Calculated properties

Crystal & Space group & Method & Result \\
\hline
KRhTe$_2$ & No. 164 & r²SCAN & mean atomic volume 28.2 Å³/atom \\
Fe2ClF5 & C2 & r2SCAN+U & maximum local moment m$_{max}$ 4.02 μ_B; spontaneous magnetization 0.00 T; lowest energy among non-FM spin configurations, referenced to FM -121 meV per magnetic atom \\
AgAuS & Pbcm & r2SCAN+rVV10 & calculated minimum direct band gap 1.88 eV \\
MgIn$_2$TeSe$_3$ & No. 160 & r²SCAN & E$_f$ -0.81 eV atom⁻¹ \\